First-principles data

Task: estimate the PBEsol+D3(BJ) result for the (11-20) surface of InAl2NP2 (P3m1) (3.7 Å film).
Answer: computed direct band gap 2.156 eV

Task: estimate the DFT (r2SCAN) result for SnPbSi2Ge4 (I-4).
Answer: calculated density 5.543 g cm⁻³, mean nearest-neighbour distance 2.477 Å, lattice parameter a 5.883 Å, c-axis length 11.64 Å, average nearest-neighbor distance around Sn (CN = 4) 2.650 Å and average nearest-neighbor distance around Pb (CN = 4) 2.706 Å